Calculated properties

With transition-state theory on HSE06-D3(BJ)//r2SCAN+rVV10, we obtain for the reaction O-GeCl3* + H2O → O-GeCl2(OH)* + HCl (co-reactant's ligand exchange; following O-H* + GeCl4 → O-GeCl3* + HCl; the grafted Ge is bonded to one O of the surface) on (101) surface of α-cristobalite SiO2 with 4.9 Q³ silanols per nm² (1.63 nm² cell) (remark: r2SCAN+rVV10 missed its lab check on barriers) a log10 of the number of barrier crossings per second per free site from the gas at 1 Torr and 100 °C of -1.6, a log10 of the number of barrier crossings per second per free site from the gas at 1 Torr and 200 °C of -1.2, a log10 of the number of barrier crossings per second per free site from the gas at 1 Torr and 300 °C of -1.0, a log10 of the number of barrier crossings per second per free site from the gas at 1 Torr and 400 °C of -0.8, a log10(k/s⁻¹) from the adsorbed state at 100 °C of 0.2 and a log10(k/s⁻¹) from the adsorbed state at 200 °C of 2.4.